Compound; Space group; Method; Remark; Result; expt.
monoclinic Fr2TcF7; #15; HSE; -; calculated least direct gap 3.89 eV; -
CsPbHoCl6; P312; HSE; 4f levels left out; calculated least direct gap 5.67 eV; -
Ca2MgSb2; Cmc21; HSE; -; "calculated least direct gap 1.34 eV; calculated band gap with spin-orbit coupling 0.85 eV; calculated least direct gap with spin-orbit coupling 1.23 eV"; -
orthorhombic La3SbO7; #63; HSE; -; "calculated least direct gap 4.96 eV; calculated band gap with spin-orbit coupling 4.61 eV; calculated least direct gap with spin-orbit coupling 4.94 eV"; -
monoclinic Sn2ClF3; #11; HSE; -; "calculated least direct gap 3.97 eV; calculated band gap with spin-orbit coupling 3.94 eV; calculated least direct gap with spin-orbit coupling 3.95 eV"; -
triclinic Rb2Ni2UTe4; #2; HSE; -; calculated least direct gap 1.45 eV; -
orthorhombic WO(PO4); #33; HSE; -; calculated least direct gap 0.83 eV; -
tetragonal LiPuN2; #141; HSE; -; calculated least direct gap 0.26 eV; -
MgNi2O3; Immm; HSE; -; calculated least direct gap 4.98 eV; -
monoclinic MgCd2NpO6; #14; r²SCAN; -; "calculated least direct gap 2.15 eV; calculated band gap with spin-orbit coupling 1.87 eV"; -
Rb2TcI4Cl2; C2/m; HSE; -; calculated least direct gap 2.00 eV; -
rhombohedral KAsP2O8; #148; HSE; -; "calculated least direct gap 5.66 eV; calculated band gap with spin-orbit coupling 5.49 eV"; -
monoclinic K3CeBi2Te6; #12; HSE; -; calculated least direct gap 2.57 eV; -
orthorhombic UVSe3; #62; HSE; -; calculated least direct gap 1.19 eV; -
monoclinic TlCuIF2; #11; HSE; -; calculated least direct gap 1.86 eV; -
rhombohedral Ag2ZrBr6; #148; HSE; -; "calculated least direct gap 3.03 eV; calculated band gap with spin-orbit coupling 2.92 eV"; -
orthorhombic Ag2CdSBr2; #36; r2SCAN+rVV10; -; calculated least direct gap 1.50 eV; -
triclinic C13H16ClN3O2S; #2; r2SCAN+rVV10; -; calculated least direct gap 3.39 eV; -
K2CeMgS4; P2/m; HSE; -; "calculated least direct gap 2.52 eV; calculated band gap with spin-orbit coupling 2.20 eV; calculated least direct gap with spin-orbit coupling 2.40 eV"; -
Sr2Pb2YCu3O8; Pmna; HSE; -; "calculated least direct gap 2.46 eV; calculated band gap with spin-orbit coupling 2.40 eV"; -
triclinic Cm2SiO4(CO3); #2; HSE; -; "calculated least direct gap 6.40 eV; calculated band gap with spin-orbit coupling 5.73 eV"; -
rhombohedral GdGaF6; #148; HSE; -; calculated least direct gap 9.11 eV; -
monoclinic Sr2LaInSe4; #10; HSE; -; "calculated least direct gap 1.15 eV; calculated band gap with spin-orbit coupling 0.45 eV"; -
monoclinic K2CrNp2S6; #12; HSE; -; calculated least direct gap 1.46 eV; -
Rb3NaZn2F8; P-3m1; HSE; -; "calculated least direct gap 7.16 eV; calculated band gap with spin-orbit coupling 7.15 eV"; -
ScAmO3; Pnma; HSE; -; calculated least direct gap 2.87 eV; -
C18H24CuN6O6; P-1; HSE; -; calculated least direct gap 3.56 eV; -
monoclinic Gd2(BO3)F3; #14; HSE; -; calculated least direct gap 7.39 eV; -
monoclinic CoO2; #12; HSE; -; calculated least direct gap 2.83 eV; -
monoclinic LiAlAs2O7; #5; GW (G0W0 from r2SCAN); -; "calculated least direct gap 6.99 eV; quasiparticle weight at valence top 0.79; quasiparticle weight at conduction bottom 0.84; calculated band gap with spin-orbit coupling 6.95 eV; calculated least direct gap with spin-orbit coupling 6.99 eV"; -
Y2S3; C2/m; HSE; -; "calculated least direct gap 2.89 eV; calculated band gap with spin-orbit coupling 2.53 eV"; Y2S3 (monoclinic, P21/m): band gap = 2.58 eV
Ruddlesden–Popper SrNd2Al2O7; -; HSE; 4f levels left out; calculated least direct gap 5.12 eV; -